Within DFT-HSE06, ZnGaON (Pmn2_1) is found to have a magnetic moment per atom of 0.0 Bohr magnetons per atom.
Within DFT-r2SCAN, Mo3SiB2 (I-4m2) (no spin) is found to have a crystallographic density D_x of 8.13 g/cm^3, an atomisation energy per atom of 6.13 eV/atom and a density of states at the Fermi level of 0.374 per eV per atom.
Within DFT-HSE06, LiLa2BiO6 (P2_1/c) is found to have a theoretical direct band gap of 4.24 eV, a crystallographic density D_x of 7.16 g/cm^3 and an energy relative to competing phases of 32 meV/atom.
TiSi3O8 (P2) was studied in DFT-HSE06, where its cell volume per atom equals 14 Å³/atom.
YInO3 (P63cm) was studied in DFT-HSE06, where its magnetic moment per atom equals 0.0 Bohr magnetons per atom.
Within DFT-r2SCAN, Ni15O14 (C2/m) is found to have a crystallographic density D_x of 6.90 g/cm^3, an energy relative to competing phases of 40 meV/atom, an atomisation energy per atom of 4.87 eV/atom and a density of states at the Fermi level of 0.03 per eV per atom.
The (20-1) surface of CuH2S4 (C2/m) was studied in r2SCAN+rVV10, where its work function equals 4.9 eV.
PaNS (Pnma) was studied in optB86b-vdW, where its magnetic moment per atom equals 0.0 Bohr magnetons per atom.
the (22-1) Nd8O9Se3 surface (P2_1/m) was studied in DFT-r2SCAN, where its surface energy γ equals 0.7 J m⁻².
Within DFT-r2SCAN, Ta4Ga2C3 (P6_3/mmc) is found to have an average surface energy γ_avg of the Wulff particle of 1.91 J m⁻², a fraction of the Wulff shape covered by the predominant {hkl} family of 52 %, a flatness of the equilibrium crystal shape of 1.06, an elongation of the equilibrium crystal shape of 1, a sphericity of the Wulff shape of 0.88 and a formation energy E_f of 5 nm NPs of -0.374 eV/atom.
Within r2SCAN+rVV10, CdF2·2H2O (P4_2/nmc) is found to have a cell volume per atom of 9 Å³/atom.
Within DFT-r2SCAN, LaTa3N6 (P2_1/m) is found to have an enthalpy of formation of -1.3 eV/atom.
Within DFT-r2SCAN, ThZr2O6 (P-1) is found to have an enthalpy of formation of -3.8 eV/atom.
Within r2SCAN+U, Mg5Ni3Ta4O18 (P3) (remark: the magnetic order is undecided) is found to have a magnetic moment per atom of 0.1 Bohr magnetons per atom.
Cs8TaMo3O16 (P-1) was studied in r2SCAN+U, where its crystallographic density D_x equals 4.50 g/cm^3 and its energy relative to competing phases equals 62 meV/atom.
Within r2SCAN+U, the (110) Sr2IrVO6 surface (I4/m) (remark: may be polar) is found to have a surface energy γ of 1.3 J m⁻².